- NbN [P-6m2, No. 187], Be dissolved, element-rich limits at μi = μi(pure element) or where a vacancy formation energy reaches zero, other compounds neglected: PBEsol on r2SCAN geometries (remark: the same calculation in r2SCAN missed its lab check) Nb-rich equilibrium activation enthalpy of diffusion via V_Nb, with its most stable site as the zero of energy 6.52 eV, equilibrium Ea for N-vacancy-assisted diffusion from the ground-state site, Nb-rich 5.71 eV, equilibrium Ea for Nb-vacancy-assisted diffusion from the ground-state site, N-rich 2.59 eV, N-rich equilibrium activation enthalpy of diffusion via V_N, with its most stable site as the zero of energy 12.42 eV
- NbSi₂ [P6₂22, No. 180], Sc dissolved, element-rich limits at μi = μi(pure element) or where a vacancy formation energy reaches zero, other compounds neglected: optB86b-vdW on r2SCAN geometries (remark: the same calculation in r2SCAN missed its lab check; this route is in doubt) Nb-rich equilibrium activation enthalpy of diffusion via V_Nb, with its most stable site as the zero of energy 8.38 eV, equilibrium Ea for Nb-vacancy-assisted diffusion from the ground-state site, Si-rich 6.78 eV
- Nb₂N [P-31m, No. 162], Ta dissolved, element-rich limits at μi = μi(pure element) or where a vacancy formation energy reaches zero, other compounds neglected: r2SCAN (remark: this method missed its lab check) Nb-rich equilibrium activation enthalpy of diffusion via V_Nb, with its most stable site as the zero of energy 6.37 eV, equilibrium Ea for Nb-vacancy-assisted diffusion from the ground-state site, N-rich 4.79 eV
- NbC [Fm-3m, No. 225], Na dissolved, element-rich limits at μi = μi(pure element) or where a vacancy formation energy reaches zero, other compounds neglected: optB86b-vdW on r2SCAN geometries (remark: the same calculation in r2SCAN missed its lab check; this route is in doubt) Nb-rich equilibrium activation enthalpy of diffusion via V_Nb, with its most stable site as the zero of energy 8.12 eV, equilibrium Ea for Nb-vacancy-assisted diffusion from the ground-state site, C-rich 7.99 eV